Simulation summary

When Rh(CH2CHCH2)(CO)2 adsorption on Si-terminated MnP-type RhSi(011), axes ordered b < a < c is calculated with detailed balance with unit sticking on rev-vdW-DF2 (remark: this method missed its lab check on binding energies), the log10 of the rate constant for desorption in s⁻¹ at 200 °C is -9.9, the log10 of the rate constant for desorption in s⁻¹ at 300 °C is -4.8 and the log10 of the rate constant for desorption in s⁻¹ at 400 °C is -1.2.

When adsorbed SiO on the Ni-terminated (100) surface of δ-Ni2Si (axis convention b < a < c) is calculated with detailed balance with unit sticking on RPBE//rev-vdW-DF2 (remark: the same calculation in rev-vdW-DF2 missed its lab check on binding energies), the log10 of the rate constant for desorption in s⁻¹ at 200 °C is -2.3, the log10 of the rate constant for desorption in s⁻¹ at 300 °C is 0.9 and the log10 of the rate constant for desorption in s⁻¹ at 400 °C is 3.2.